DFT results

According to r2SCAN meta-GGA, a neutral native Pb interstitial in CdPbSnTe3 (P3m1, trigonal) (24-atom supercell) has a near-Fermi-level density of states (DOS, window half-width ≈ 0.4 eV) of 0.247 states/eV per atom.

At the vdW-DF level, a neutral Co antisite on the Ag site (next to 7 Ag, 3 Co and 2 Cu) in Ag2CoCu (Cm, monoclinic) (24-atom supercell) shows a near-Fermi-level density of states (DOS, window half-width ≈ 0.4 eV) of 0.922 states/eV per atom, a near-EF spin polarization of -66.98 %, a total magnetic moment per cell of 11.47 μB and a maximum spin magnetic moment on a single atom of 1.708 μB.

According to DFT (PBEsol), NbO4V (Imm2, orthorhombic) has a near-Fermi-level density of states (DOS, window half-width ≈ 0.4 eV) of 0.308 states/eV per atom, a near-EF spin polarization of 63.94 % and a maximum spin magnetic moment on a single atom of 1.149 μB.

According to r²SCAN+rVV10, a Ga-on-Si substitution (site 4 of 5) in C6Si5Ta (P3m1, trigonal) (1/20 substitution) has a near-Fermi-level density of states (DOS, window half-width ≈ 0.4 eV) of 0.161 states/eV per atom.

According to DFT (PBE), In substituting for Cu in CuTi2S4 (I41/amd) (1 in 4) has a near-Fermi-level density of states (DOS, window half-width ≈ 0.4 eV) of 0.564 states/eV per atom.

According to rev-vdW-DF2, Hf2Se8TaZr (C2/m, monoclinic) has a near-Fermi-level density of states (DOS, window half-width ≈ 0.4 eV) of 0.274 states/eV per atom.

According to r2SCAN meta-GGA, an Al-on-Si substitution (10-fold site) in Ge2Si2TiZr (C2, monoclinic) (8.33% Al doping) has a near-Fermi-level density of states (DOS, window half-width ≈ 0.4 eV) of 0.341 states/eV per atom.

At the r2SCAN meta-GGA level, hafnium diboride (HfB2) (P-3m1, trigonal) shows a near-Fermi-level density of states (DOS, window half-width ≈ 0.4 eV) of 0.079 states/eV per atom.

At the PBE+rVV10L level, MoS2Se2Ta (P-6m2, hexagonal) (remark: doubtful) shows a near-Fermi-level density of states (DOS, window half-width ≈ 0.4 eV) of 0.400 states/eV per atom.

At the DFT (PBEsol) level, a Fe-on-Cu substitution in Al4Co2CuIr (R-3m, rhombohedral) (1/4 substitution) shows a near-Fermi-level density of states (DOS, window half-width ≈ 0.4 eV) of 0.445 states/eV per atom.

At the r2SCAN meta-GGA level, a Ti-on-Ta substitution in Mo2TaW (Cmm2, orthorhombic) (11.1% Ti doping) shows a near-Fermi-level density of states (DOS, window half-width ≈ 0.4 eV) of 0.503 states/eV per atom.

At the DFT (PBE) level, a Hf-on-Zr substitution (site 3 of 3) in N3TiZr2 (P2/m, monoclinic) (1/8 substitution) shows a near-Fermi-level density of states (DOS, window half-width ≈ 0.4 eV) of 0.392 states/eV per atom.